ZnNiSrGe₂ [No. 22] was studied in hybrid DFT (HSE06), where its average volume per atom equals 18.7 Å3/atom.